Computed values

Q: What does r2SCAN+SOC give for Ag₅ClF₄ [I4/m]?
A: The valence-band spin splitting is 0.00 meV, the linear spin-splitting coefficient for holes is 0.00 eV Å, the energy separation of the spin-split conduction bands is 0.00 meV and the spin-splitting parameter α of the conduction band is 0.00 eV Å.

Q: What does r2SCAN+SOC give for GaPH₄Cl₄ [I4₁/a]?
A: The valence-band spin splitting is 0.00 meV, the linear spin-splitting coefficient for holes is 0.00 eV Å, the energy separation of the spin-split conduction bands is 0.00 meV and the spin-splitting parameter α of the conduction band is 0.00 eV Å.